Simulation summary

Q: What does Eliashberg theory (on r2SCAN's linear response, with PBEsol's spin-orbit correction) give for Ir2 Si1 Y2 in C2/c, No. 15?
A: The ξ0 (clean limit, r2SCAN + any SOC correction) is 89 nm, the λ⟨ω²⟩ (r2SCAN, with any SOC correction) is 157 meV² and the ω_log (r2SCAN, with any SOC correction) is 12.1 meV.

Task: estimate the Eliashberg theory (on r2SCAN's linear response, with PBEsol's spin-orbit correction) result for TiTaC2 in R-3m.
Answer: ξ0 (clean limit, r2SCAN + any SOC correction) 213 nm, λ⟨ω²⟩ (r2SCAN, with any SOC correction) 1245 meV² and ω_log 33.8 meV

Q: What does Eliashberg theory (on r2SCAN's linear response, with PBEsol's spin-orbit correction) give for S1 Ta2 Te2 in P21/m, No. 11?
A: The ξ0 (clean limit, r2SCAN + any SOC correction) is 89 nm, the λ⟨ω²⟩ is 154 meV² and the ω_log (r2SCAN, with any SOC correction) is 9.4 meV.

Q: What does Eliashberg theory (on r2SCAN's linear response, with PBEsol's spin-orbit correction) give for B2 W3 in I41/amd, No. 141 (spin-orbit: if heavy)?
A: The ξ0 (clean limit, r2SCAN + any SOC correction) is 46 nm, the relative width of the superconducting gap distribution on the Fermi surface in r2SCAN, with any spin-orbit coupling correction is 15 % and the λ⟨ω²⟩ (r2SCAN, with any SOC correction) is 663 meV².

Q: What does Eliashberg theory (on r2SCAN's linear response, with PBEsol's spin-orbit correction) give for In2Te in P-3m1 (spin-orbit: if heavy)?
A: The ξ0 (clean limit, r2SCAN + any SOC correction) is 819 nm and the λ⟨ω²⟩ (r2SCAN, with any SOC correction) is 41 meV².

Task: estimate the Eliashberg theory (on r2SCAN's linear response, with PBEsol's spin-orbit correction) result for D03 Ta3W in Fm-3m, No. 225.
Answer: ξ0 (clean limit, r2SCAN + any SOC correction) 185 nm, λ⟨ω²⟩ (r2SCAN, with any SOC correction) 158 meV² and ω_log (r2SCAN, with any SOC correction) 13.9 meV

Q: What does Eliashberg theory (on r2SCAN's linear response, with PBEsol's spin-orbit correction) give for Cu1 Pt1 Te4 in P2/m, No. 10?
A: The ξ0 (clean limit, r2SCAN + any SOC correction) is 142 nm, the λ⟨ω²⟩ is 75.4 meV² and the ω_log (r2SCAN, with any SOC correction) is 7.7 meV.